We ran PBEsol on Hf1 Se8 Sn3 [Cmmm, orthorhombic] (at 1 GPa) and found that its lattice constant a is 10.29 Å, its lattice constant b is 11.16 Å, its lattice constant c is 5.171 Å, its density is 6.524 g/cm³ and its mean distance to the nearest neighbour is 2.777 Å.
We ran PBE+U on F2 Mn1 O3 W1 [Cmcm, orthorhombic] and found that its lattice constant a is 3.760 Å, its lattice constant b is 10.48 Å and its lattice constant c is 9.991 Å.
When GeSi5 [P3m1] is calculated with PBEsol, the lattice constant a is 3.875 Å, the lattice constant c is 9.484 Å, the density is 2.869 g/cm³ and the mean distance to the nearest neighbour is 2.361 Å.
We ran PBE on Ge1 Mg1 P4 Si2 [I-4, tetragonal] and found that its lattice constant a is 5.902 Å, its lattice constant c is 9.657 Å, its density is 2.735 g/cm³ and its mean distance to the nearest neighbour is 2.343 Å.
We ran PBE+D3(BJ) on Mg1 O2 Sn1 [P4mm, tetragonal] and found that its lattice constant a is 3.864 Å, its lattice constant c is 4.605 Å, its density is 4.227 g/cm³ and its mean distance to the nearest neighbour is 2.056 Å.
When Si2CGe [R3m] (+4.5% biaxial strain in the (0001) plane) is calculated with PBE, the lattice constant a is 3.718 Å, the lattice constant c is 17.51 Å, the density is 3.347 g/cm³, the mean distance to the nearest neighbour is 2.093 Å, the shortest distance from C to its first shell of neighbours is 1.910 Å and the longest distance from C to its first shell of neighbours is 2.235 Å.
When ordered W0.5Mo0.5SeTe [P-6m2, hexagonal] ((0001)-plane biaxial strain: -1.5%) is calculated with PBE+D3(BJ), the lattice constant a is 3.337 Å, the lattice constant c is 13.29 Å, the density is 8.978 g/cm³, the mean distance to the nearest neighbour is 2.622 Å, the shortest distance from W to its first shell of neighbours is 2.703 Å and the longest distance from W to its first shell of neighbours is 2.703 Å.
We ran PBEsol on Pd1 Pt1 Te2 [P-3m1, trigonal] (-1.2% [1-100] uniaxial strain) and found that its lattice constant a is 4.146 Å, its lattice constant c is 5.616 Å, its density is 10.95 g/cm³, its mean distance to the nearest neighbour is 2.760 Å, its shortest distance from Pt to its first shell of neighbours is 2.748 Å and its longest distance from Pt to its first shell of neighbours is 2.808 Å.
When Pd4Au3Ag [C2/m] (+1.5% biaxial strain in the (100) plane) is calculated with PBE, the lattice constant a is 12.32 Å, the lattice constant b is 2.897 Å, the lattice constant c is 9.585 Å, the density is 13.96 g/cm³, the mean distance to the nearest neighbour is 2.842 Å and the shortest distance from Pd to its first shell of neighbours is 2.835 Å.
When HfGeO4 [I41/a] is calculated with PBEsol, the lattice constant a is 4.853 Å, the lattice constant c is 10.48 Å, the density is 8.478 g/cm³ and the mean distance to the nearest neighbour is 1.838 Å. In experiments on it, a = 4.85, c = 10.5 Å (scheelite).
We ran PBE on ordered MgSe0.25Te0.75 [P3m1, trigonal] and found that its lattice constant a is 4.519 Å, its lattice constant c is 14.68 Å, its density is 3.575 g/cm³, its mean distance to the nearest neighbour is 2.727 Å, its shortest distance from Se to its first shell of neighbours is 2.590 Å and its longest distance from Se to its first shell of neighbours is 2.691 Å.
When NbZrV2Si4 [Pmm2] (at 12 GPa) is calculated with r2SCAN, the lattice constant a is 3.505 Å, the lattice constant b is 7.039 Å, the lattice constant c is 4.582 Å, the density is 5.851 g/cm³, the mean distance to the nearest neighbour is 2.473 Å and the shortest distance from Si to its first shell of neighbours is 2.403 Å.